Computed values

r²SCAN molecular dynamics run on hydroxylated monoclinic HfO2(001), with 7.6 bridging OH per nm², then modified (OH replaced by Cl: 1.9 per nm²), recoil ejection of HfCl from the surface, 20.37 eV recoil of HfCl as a whole along the outward surface normal, 5 Hf-O bonds to the surface, Hf 2.25 Å below the highest atom, 1.06 nm² cell, 0 K, single trajectory, departing fragment = kicked atoms plus any ligands still attached, minus any atoms that broke away (remark: may be off, as the trajectory didn't conserve energy well) finished: magnetization inside the outgoing fragment's atomic spheres at 301.93 fs = 0.00 μ_B